{"formula": "Ta6Zn7", "sg": "R-3m", "xc": "r2SCAN", "S11 + S12 at 0 K [1/TPa]": 2.64, "S13 at 0 K [1/TPa]": -0.76, "S33 at 0 K [1/TPa]": 3.41}
{"formula": "Co2Al5", "sg": "P6_3/mmc", "xc": "r2SCAN", "S11 + S12 at 0 K [1/TPa]": 3.37, "S13 at 0 K [1/TPa]": -0.84, "S33 at 0 K [1/TPa]": 4.01}
{"formula": "LaFeSi", "sg": "P4/nmm", "xc": "r2SCAN", "S11 + S12 at 0 K [1/TPa]": 10.1, "S13 at 0 K [1/TPa]": -6.42, "S33 at 0 K [1/TPa]": 22.2}
{"formula": "Bi4In2S9", "sg": "P-3c1", "xc": "r2SCAN+rVV10", "S11 + S12 at 0 K [1/TPa]": 11.4, "S13 at 0 K [1/TPa]": -7.36, "S33 at 0 K [1/TPa]": 20.6}
{"formula": "Ti4O5", "sg": "I4/m", "xc": "r2SCAN+U", "S11 + S12 at 0 K [1/TPa]": 2.54, "S13 at 0 K [1/TPa]": -0.48, "S33 at 0 K [1/TPa]": 2.59}
{"formula": "BiCuO3", "sg": "Pnma", "xc": "r2SCAN", "S11 at 0 K [1/TPa]": 22.1, "S22 at 0 K [1/TPa]": 12.5, "S33 at 0 K [1/TPa]": 29.3, "S12 at 0 K [1/TPa]": -3.52, "S13 at 0 K [1/TPa]": -11.3, "S23 at 0 K [1/TPa]": -5.12}
{"formula": "HgCdTe2", "sg": "R3m", "xc": "r2SCAN+rVV10", "S11 + S12 at 0 K [1/TPa]": 13.7, "S13 at 0 K [1/TPa]": -5.92, "S33 at 0 K [1/TPa]": 19.9}
{"formula": "orthorhombic CrVO4", "sg": "Cmcm", "xc": "r2SCAN+U", "S11 at 0 K [1/TPa]": 5.19, "S22 at 0 K [1/TPa]": 8.68, "S33 at 0 K [1/TPa]": 7.18, "S12 at 0 K [1/TPa]": -2.61, "S13 at 0 K [1/TPa]": -1.66, "S23 at 0 K [1/TPa]": -1.32}